Computed values

With scalar-relativistic CCSD(T), we obtain for an isolated pair of neutral C and Mo atoms (lowest electronic state found, spin-unrestricted) (remark: unlike r2SCAN's) a net number of unpaired spins at a separation of 0.7 Å of 0.00 and a net number of unpaired spins at a separation of 0.9 Å of 4.

Calculations on interstitial vanadium in diamond-cubic Ge (net spin 3 μB at charge +2 and 4 μB at charge +1) with r2SCAN meta-GGA (remark: such barriers missed their lab check, and real ones can be far lower) yield an Eb (Marcus), electron capture, q = +2 of 1.33 eV, a classical hole-capture energy barrier from the crossing of the configuration-coordinate curves, initial charge +1 of 0.50 eV and a Marcus barrier for hole capture in charge state +1 of 0.47 eV.

With r2SCAN meta-GGA, we obtain for a Ga atom (bonded to 4 O at 1.81 to 1.93 Å) in amorphous multicomponent oxide with In, Ga and Zn cations in a mole ratio of 1:3:2 (defect-free, quenched sample 3) (remark: such values missed their lab check; a learned potential made the glass) a ⁷¹Ga QCC (C_Q) of 20.5 MHz and an EFG asymmetry parameter η of 0.56.

Calculations on Mo-O scission by HOAc (aqueous, MoO3 modeled as the cluster MoO2(OH)-OMoO2OH) (3 further explicit waters, etchant at 1 mol/L, a path on which the metal first binds the new group) with ωB97M-V/C-PCM//B3LYP-D4 (remark: this method missed its lab check; rough, as its top isn't a saddle; B3LYP-D4 and ωB97M-V disagree, so the saddle may be misplaced; the metal has fewer neighbors than in many solids, so may react far more easily than its film; the metal may hold too few waters; ωB97M-V's barriers on metals are below measured ones; forms with a further bridge, which can be much lower, were left out) yield a Δ‡G at 25 °C (greatest increase from the reactants or any preceding local minimum) of 97.6 kJ mol⁻¹ and a common logarithm of the transition-state theory (TST) rate per bond per second in 1 molar etchant at 25 °C of -4.3.

With ωB97M-V//r2SCAN+rVV10, we obtain for CF2 on the bare GaN(10-10) surface (coverage 1.01 per nm², intact) (remark: not checked against measurements; a bond of the surface opens) an adsorption energy (negative if bound) of -2.42 eV.

With transition-state theory on r2SCAN+rVV10, we obtain for the reaction [C2H3O2]* + Zr(NMe2)4 → NMe2* + [C2H3O2]Zr(NMe2)3 (Zr(NMe2)4 = tetrakis(dimethylamido)zirconium) at a full inhibitor layer of acetic acid (bound by AcOH + OH* → C2H3O2* + H2O; 3.4 per nm²), less one molecule per cell, on non-crystalline SiO2 with 4.1 surface OH groups per square nanometer (1.45 nm² cell, gas at 10 Pa) (remark: not checked against measurements; an unconfirmed saddle; one patch of a glass that a learned potential made; the slab has a lower form; with estimated vibrations) a base-10 logarithm of the per-site net rate in s⁻¹ at 150 °C, assuming no competing reactions of 1.9, a base-10 logarithm of the per-site net rate in s⁻¹ at 250 °C, assuming no competing reactions of 0.5 and a base-10 logarithm of the per-site net rate in s⁻¹ at 350 °C, assuming no competing reactions of -0.4.

With rev-vdW-DF2, we obtain for complex of Nb_Mo and a nearby H adatom in unsupported monolayer 2H-MoTe2 (remark: the same atoms are lower as another defect; a lower bound, as the guest's own compounds aren't counted; not checked against measurements) a neutral defect formation energy under Mo-rich conditions (Nb referenced to bcc Nb, H to H2 gas) of 0.03 eV and a neutral defect formation energy under Te-rich conditions (Nb referenced to bcc Nb, H to H2 gas) of -0.50 eV.

Calculations on the formation of 2 H* from surface-bound H2 on the (10-15) facet of Ru with C2H5 already adsorbed at an areal density of 5.9 nm⁻² (1.35 nm² cell) with harmonic transition-state theory on rev-vdW-DF2 (remark: this method missed its lab check on clean surfaces' barriers; the layer rearranges into a lower form than its reference; the barrier may be too high, as the path starts above the reactants' lowest state; counts from the reactant's rearranged layer; the top may be too high, as its layer is in a higher form than the reactant's; the search may have missed a lower arrangement of the layer) yield a 300 °C reverse rate constant per site at unit coverages, log10(k/s⁻¹) of 0.4.

With r2SCAN+rVV10 on rev-vdW-DF2 geometries, we obtain for an ordered monolayer of the thiol C11H24OS (R-SH → RS* + ½ H2, R = 11-hydroxyundecyl) on bare Cu(100) (3.94 molecules per nm², 1 per cell) (remark: not checked against measurements; without the metal adatoms that real thiolates bind) a ΔE_rxn per molecule (vs uncoated surface + gas, negative if favourable) of -2.72 eV.

Calculations on a surface Al atom (bonded to 6 O, and to Si of the adsorbate; 1.2 Å below the adsorbate-free surface's top heavy atom) beside reacted SiBr4 (split into Br3Si (on Al and O) and Br (on Al)) on bare (0001) surface of α-Al2O3 (coverage 0.73 per nm²) with r2SCAN ΔSCF on r2SCAN+rVV10 geometries (remark: its lab check passed, but had no case like this; its calibration, in a metal, may not carry over; other products may be lower) yield an Al 2p3/2 BE (vs. E_vac of the adsorbate-free surface, one-point calibration to experiment) of 79.18 eV.

With r2SCAN with HSE06 band edges, we obtain for the point defect W_Hf in monoclinic HfO2 [P21/c] (remark: spin-orbit coupling matters here, and is left out; less sure for a partly filled d or f shell; the host's gap may be too narrow) a (2+/1+) double donor level above the valence band of 2.77 eV, a (2+/1+) double donor level below the conduction band of 2.92 eV, a (1+/0) donor level above the valence band of 3.33 eV and a (1+/0) donor level below the conduction band of 2.36 eV.

With r2SCAN+rVV10, we obtain for HF on hydroxylated β-Ga2O3(010) (5.8 terminal and 5.8 bridging OH per nm²) (coverage 0.73 per nm², intact) (remark: at best metastable, as a reacted form is lower in r2SCAN+rVV10) a min. d(H···O), H-bond with the adsorbed molecule's F-H as the donor of 1.27 Å and a largest adsorption-induced change in F-H bond length of 0.157 Å.

Calculations on a C atom (bonded to 3 H and Si; one of 3 alike) of intact adsorbed SiMe3(NMe2) on clean CoSi2(111) surface with Si–Co–Si trilayer termination (coverage 0.91 per nm²) with r2SCAN ΔSCF on r2SCAN+rVV10 geometries (remark: its lab check passed, but had no case like this; the hole is probably overscreened in this small cell) yield a C 1s core-level binding energy (CLBE, Fermi-level reference, aligned to one measured peak) of 284.32 eV.

With ωB97M-V//ωB97X-D3(BJ), we obtain for the gas-phase dissociation In(NEtMe)2 → In(NEtMe) + NEtMe (remark: not checked against measurements) a BDE(0 K) of 0.62 eV.

With r2SCAN meta-GGA, we obtain for an O atom (bonded to 1 In and 2 Zn; 2.02 Å from the defect) at interstitial H (charge +1; as a hydroxyl; nearest metals Zn at 2.5 Å, Zn at 2.6 Å, In at 2.6 Å, In at 2.6 Å and In at 2.8 Å) in amorphous multicomponent oxide with In, Ga and Zn cations in a mole ratio of 5:1:6 (remark: not checked against measurements; a learned potential made the glass; without the cell's charged background, about 0.2 eV higher per unit of positive charge; with the core hole its sign may differ) an O 1s binding energy shift in the initial-state approximation, relative to the O mean in the pristine film of 0.07 eV and an initial-state O 1s core-level shift (CLS) from the same atom's binding energy in the pristine structure of 0.21 eV.

Calculations on NH2 adsorbed on hydroxylated hexagonal La2O3(0001), with 10.0 OH per nm² (coverage 0.83 per nm², intact) with r2SCAN+rVV10 (remark: not checked against measurements; one of several forms of this termination; the surface is metastable, as it has a lower form) yield an adsorption energy (negative if bound) of -0.65 eV.